DFT results

We ran BEEF-vdW on neutral O at an interstitial site (O_i) in cubic Laves phase Al2Yb (24-atom simulation cell, Yb-rich chemical potentials) and found that its formation enthalpy is -4.03 eV.
When a neutral Br vacancy defect (Vac_Br) in FrHClBr (Pm, No. 6) (32-atom cell, chemical potentials of the pure elements) is calculated with hybrid DFT (HSE06) (remark: doubtful: it includes the strain energy of another functional's geometry), the formation enthalpy is 3.52 eV.
When a neutral Zn vacancy defect (Vac_Zn) (5-fold site) in AlZn3Ag4Ca2 (P-4m2, No. 115) (30-atom cell, chemical potentials of the pure elements) is calculated with hybrid DFT (HSE06) (remark: doubtful: it includes the strain energy of another functional's geometry), the formation enthalpy is 0.60 eV.
When a neutral Fe antisite on the Si site (Fe_Si) in Fe3Si (P4/mmm, No. 123) (32-atom simulation cell, Fe-rich chemical potentials) is calculated with PET-OMat-S (machine-learned potential), the formation enthalpy is 0.08 eV.
We ran PET-MAD-S 1.6 (machine-learned potential) on a neutral Se vacancy defect (Vac_Se) (site 3 of 4) in Mo2WNbSe8 (Imm2, No. 44) (24-atom cell, chemical potentials of the pure elements) (remark: doubtful: it includes the strain energy of another functional's geometry) and found that its formation enthalpy is 2.98 eV.
We ran SevenNet-l3i5 (machine-learned potential) on a neutral Ag antisite on the Hf site (Ag_Hf) in HfInAgS4 (Imma, No. 74) (56-atom cell, chemical potentials of the pure elements) and found that its formation enthalpy is 5.54 eV.
When a neutral Ge antisite on the Si site (Ge_Si) (site 6 of 9) in Sn2GeSi9 (P1, No. 1) (24-atom cell, chemical potentials of the pure elements) is calculated with hybrid DFT (HSE06) (remark: doubtful: it includes the strain energy of another functional's geometry), the formation enthalpy is -0.02 eV.
We ran PET-MAD-S 1.6 (machine-learned potential) on a neutral Zn interstitial in Ca2MgZn3 (R-3m) (24-atom cell, from the pure elements) and found that its formation enthalpy is -0.32 eV.
We ran DFT (r2SCAN) on a neutral Fe vacancy defect (Vac_Fe) (next to 8 Fe, 2 Ge and 2 Si) in Fe6GeSi (P4/mmm, No. 123) (32-atom cell, chemical potentials of the pure elements) and found that its formation enthalpy is 1.52 eV.
When a neutral N antisite on the C site (N_C) in Zr7C2N5 (C2/m, No. 12) (42-atom cell, chemical potentials of the pure elements) is calculated with DFT (PBEsol), the formation enthalpy is -2.07 eV.
We ran BEEF-vdW on neutral H at an interstitial site (H_i) in SnZr4C2Sb (P-6m2, No. 187) (32-atom cell, chemical potentials of the pure elements) and found that its formation enthalpy is 0.54 eV.
When a neutral Bi self-interstitial (Bi_i) in BiTlLiCs (R3m, No. 160) (32-atom cell, chemical potentials of the pure elements) is calculated with DFT (r2SCAN), the formation enthalpy is 0.85 eV.